Calculated properties

crystal & symmetry & case & functional & result \\
\hline
NbW3Co8 intermetallic & P-4m2, tetragonal & - & r2SCAN & ΔEf 0.0 eV atom⁻¹ \\
Au2N2C2SO & Pm & - & rev-vdW-DF2 & ⟨d⟩ from the Au site to its 2 NNs 2.030 Å \\
Mg4Zn3O7 & R3m & -1.5% biaxial strain in the (11-20) plane & PBEsol & electron effective mass 0.33 m₀ \\
V5C3P2 & R-3m, rhombohedral & - & HSE06 & theoretical band gap 0.0 eV \\